- Ge4SSe3 (Pm), -0.8% biaxial strain in the (001) plane: rev-vdW-DF2 CBM effective mass 0.23 m0
- LaTaO₄ (P-4m2, tetragonal), lattice parameters set to YTaO₄ values: GGA-PBEsol CBM effective mass 0.74 m0
- B₂PN, 2D slab, +1.6% uniaxial strain along the shortest lattice vector, other dimensions fixed: LAK (remark: doubtful: the differences between the cells may be largely numerical noise or rounding) CBM effective mass 0.59 m0
- WMo3S8 (Imm2): r²SCAN (remark: doubtful) CBM effective mass 0.57 m0